Computed values

Task: estimate the transition-state theory on r2SCAN+rVV10 result for (cyclopentadienyl)tris(dimethylamido)hafnium adsorbed on α-cristobalite SiO2(101) with 4.9 NH2 per nm² (1.63 nm² cell, gas at 10 Pa) (remark: not checked against measurements; the slab has a lower form; the surface is metastable, as it has a lower form).
Answer: log10 of the equilibrium fractional coverage by the intact molecule at 250 °C, ignoring reactions -7.1

Q: What does transition-state theory on rev-vdW-DF2//r2SCAN+rVV10 give for ZrCl4 adsorbed on a full inhibitor layer of (dimethylamino)trimethylsilane (bound by SiMe3(NMe2) + H* → SiC3H9* + C2H7N; 2.5 per nm²), less one molecule per cell, on amorphous HfO₂ surface with an OH density of 6.7 nm⁻² (1.19 nm² cell, gas at 10 Pa) (remark: not checked against measurements; one patch of a glass that a learned potential made; with estimated vibrations)?
A: The log10 of the equilibrium fractional coverage by the intact molecule at 250 °C, ignoring reactions is 0.0.

Task: estimate the transition-state theory on rev-vdW-DF2//r2SCAN+rVV10 result for tricarbonyl(trimethylenemethane)ruthenium adsorbed on a full inhibitor layer of trimethoxy(phenyl)silane (bound by SiPh(OMe)3 → SiC8H11O2* + CH3O*; 1.1 per nm²) on clean TiN(100) (1.78 nm² cell, gas at 10 Pa) (remark: not checked against measurements; the adsorbed precursor has a lower state, perhaps behind a barrier; with estimated vibrations).
Answer: log10 of the equilibrium fractional coverage by the intact molecule at 250 °C, ignoring reactions -9.6

Task: estimate the transition-state theory on optB88-vdW//r2SCAN+rVV10 result for bis(tert-butylimido)bis(dimethylamido)molybdenum adsorbed on a full inhibitor layer of aniline (bound by aniline → C6H6N* + ½ H2; 2.7 per nm²), less one molecule per cell, on W(110) (clean surface) (1.48 nm² cell, gas at 10 Pa) (remark: not checked against measurements; with estimated vibrations).
Answer: log10 of the equilibrium fractional coverage by the intact molecule at 250 °C, ignoring reactions -3.6

Q: What does transition-state theory on rev-vdW-DF2//r2SCAN+rVV10 give for HfCl4 adsorbed on Cu(100) with a c(2×2) Cl overlayer at half-monolayer coverage in fourfold hollows (1.01 nm² cell, gas at 10 Pa) (remark: not checked against measurements)?
A: The log10 of the equilibrium fractional coverage by the intact molecule at 250 °C, ignoring reactions is -9.5.